a-In–Ga–Zn–O with cation ratio In:Ga:Zn = 5:1:6, In atom (bonded to 6 O; 2.63 Å from the defect) at interstitial H (charge +1; as a hydroxyl; nearest metals Zn at 2.6 Å, Zn at 2.6 Å, In at 2.6 Å, Zn at 2.8 Å and Zn at 2.8 Å)
functional: r²SCAN
remark: such values missed their lab check, which had only other elements; a learned potential made the glass; includes a lasting rearrangement of the glass
¹¹⁵In nuclear quadrupole coupling constant (C_Q): 94 MHz
quadrupole asymmetry parameter η: 0.37